Computed values

A C atom (in C6H14N; bonded to 3 H and C; one of 4 alike) of the adsorbed product of the step SiH3* → SiH2* + H* (earlier: SiH3(NiPr2) dissociates at its bond to NiPr2) on pristine wurtzite ZnO(10$\bar{1}$0) (coverage 0.75 per nm²) was studied in PBEsol ΔSCF on r2SCAN+rVV10 geometries (remark: its lab check passed, but had no case like this; the product may have lower forms), where its core-level C 1s binding energy (from the vacuum level of the adsorbate-free surface, calibrated to one measured line) equals 289.28 eV.
Within r2SCAN ΔSCF on r2SCAN+rVV10 geometries, a C atom (in C2H6N; bonded to 3 H and N; one of 2 alike) of reacted Sn(NMe2)4 (split into C6H18N3Sn (on Al) and C2H6N (on Al)) on bare Al(111) (coverage 0.91 per nm²) (remark: its lab check passed, but had no case like this; other products may be lower) is found to have a core-level C 1s binding energy (from the Fermi level, calibrated to one measured line) of 285.44 eV.
A C atom (in C11H20O2; bonded to H and 2 C) of reacted 2,2,6,6-tetramethyl-3,5-heptanedione (enol) (inserted into a surface Si-N bond) on amorphous Si$_{3}$N$_{4}$ slab terminated by NH$_{2}$ (4.3 nm⁻²) and NH (4.3 nm⁻²) (coverage 0.43 per nm²) was studied in PBEsol ΔSCF on r2SCAN+rVV10 geometries (remark: its lab check passed, but had no case like this; one small patch, and a learned potential made the glass; the surface is metastable, as it has a lower form; other products may be lower), where its core-level C 1s binding energy (from the vacuum level of the adsorbate-free surface, calibrated to one measured line) equals 288.08 eV.
Within r2SCAN ΔSCF on r2SCAN+rVV10 geometries, a C atom (in C6H14N; bonded to H, N and 2 C; one of 2 alike) of the adsorbed product of the step SiH3(NiPr2) → SiH3* + NiPr2* on clean (110) surface of GaAs (coverage 0.74 per nm²) (remark: its lab check passed, but had no case like this; the product may have lower forms) is found to have a core-level C 1s binding energy (from the vacuum level of the adsorbate-free surface, calibrated to one measured line) of 289.79 eV.
Within PBEsol ΔSCF on r2SCAN+rVV10 geometries, a C atom (in C5O5W; bonded to O and W; one of 3 alike) of the adsorbed product of the step W(CO)6 → W(CO)5* + CO* on adsorbate-free Ir(111) (coverage 0.98 per nm²) (remark: its lab check passed, but had no case like this; the product may have lower forms) is found to have a core-level C 1s binding energy (from the Fermi level, calibrated to one measured line) of 285.70 eV.
A C atom (in CH2AlCl; bonded to 2 H and Al, and to C of the surface) of reacted AlMe2Cl (split into CH2AlCl (on C), CH3 (on C) and H (on C)) on bare diamond(100), with symmetric dimers (2×1) (coverage 0.99 per nm²) was studied in PBEsol ΔSCF on r2SCAN+rVV10 geometries (remark: its lab check passed, but had no case like this; other products may be lower), where its core-level C 1s binding energy (from the vacuum level of the adsorbate-free surface, calibrated to one measured line) equals 289.38 eV and its core-level C 1s binding-energy shift (relative to the substrate's own line) equals -1.68 eV.
Within HSE06 ΔSCF on r2SCAN+rVV10 geometries, a C atom (bonded to 3 H and C) of intact adsorbed acetic acid on bare hexagonal La2O3(0001) (coverage 0.83 per nm²) (remark: its lab check passed, but had no case like this; at best metastable, as a reacted form is lower; a little less sure, as it converged slowly) is found to have a core-level C 1s binding energy (from the vacuum level of the adsorbate-free surface, calibrated to one measured line) of 289.36 eV.
A C atom (in a molecule with no bond to the surface; bonded to H and 2 C; one of 5 alike) of intact adsorbed SiPh(OMe)3 on hydroxylated α-Al$_{2}$O$_{3}$ (0001) facet with bridge-bonded OH at a surface concentration of 15.3/nm² (coverage 0.73 per nm²) was studied in r2SCAN ΔSCF on r2SCAN+rVV10 geometries (remark: its lab check passed, but had no case like this), where its core-level C 1s binding energy (from the vacuum level of the adsorbate-free surface, calibrated to one measured line) equals 289.72 eV.
A C atom (in C2H5; bonded to 3 H and C; one of 2 alike) of reacted GaEt3 (split into C2H5Ga (on Pd) and 2 × C2H5 (on Pd)) on adsorbate-free Pd(111) (coverage 0.95 per nm²) was studied in RPBE ΔSCF on r2SCAN+rVV10 geometries (remark: its lab check passed, but had no case like this; other products may be lower), where its core-level C 1s binding energy (from the Fermi level, calibrated to one measured line) equals 284.00 eV.
A C atom (in C11H20O2; bonded to 4 C; one of 2 alike) of reacted 2,2,6,6-tetramethyl-3,5-heptanedione (enol) (turned into C12H23O2 (with CH3 from the slab, on Si)) on a-SiO$_{2}$ terminated by OSi(CH3)3 (2.1 nm⁻²) and OH (2.1 nm⁻²) (coverage 0.69 per nm²) was studied in HSE06 ΔSCF on r2SCAN+rVV10 geometries (remark: its lab check passed, but had no case like this; one small patch, and a learned potential made the glass; the surface is metastable, as it has a lower form; other products may be lower), where its core-level C 1s binding energy (from the vacuum level of the adsorbate-free surface, calibrated to one measured line) equals 289.62 eV.
Within HSE06 ΔSCF on r2SCAN+rVV10 geometries, a C atom (in C2H6GaO3; bonded to 3 H and O) of the adsorbed product of the step O-GaMe2* + O3 → O-GaMe(OOOMe)* (earlier: GaMe3 binds at O-H and loses Me as CH4) on β-phase Ga$_{2}$O$_{3}$ (010) facet with a hydroxyl layer of 5.8 terminally bound and 5.8 bridge-bonded OH per nm² (coverage 0.73 per nm²) (remark: its lab check passed, but had no case like this; the product may have lower forms) is found to have a core-level C 1s binding energy (from the vacuum level of the adsorbate-free surface, calibrated to one measured line) of 291.22 eV.
A C atom (in a molecule with no bond to the surface; bonded to 3 H and C; one of 4 alike) of intact adsorbed SiH3(NiPr2) on amorphous InGaZnO4 with 6.9 OH per nm² (coverage 0.86 per nm²) was studied in HSE06 ΔSCF on r2SCAN+rVV10 geometries (remark: its lab check passed, but had no case like this; one small patch, and a learned potential made the glass; the surface is metastable, as it has a lower form), where its core-level C 1s binding energy (from the vacuum level of the adsorbate-free surface, calibrated to one measured line) equals 289.73 eV.